Computed values

| Crystal | System | Method | Remark | Result |
|---|---|---|---|---|
| F adatoms on Al/Cu-terminated η2-CuAl(001), axes b < c < a | 1.23 nm² cell | RPBE//rev-vdW-DF2 | not checked against measurements; the surface itself rearranges | ΔE_f per adsorbate at 6.5 nm^-2 vs. F₂(g), mean -4.14 eV |
| CN adlayer on the Rh(100) surface | 1.16 nm² cell | rev-vdW-DF2 | - | ΔE_f per adsorbate at θ = 13.8 nm⁻² (ref. CH₄(g), NH₃(g), H₂(g)) 3.12 eV |
| overlayer of NH₂ on Al-terminated Ni₂Al₃(10-11) | 1.21 nm² cell | rev-vdW-DF2 | not checked against measurements; the surface itself rearranges; at best metastable in rev-vdW-DF2 | ΔE_f per adsorbate at 14.9 nm^-2 vs. NH₃(g) and H₂(g), mean -0.32 eV |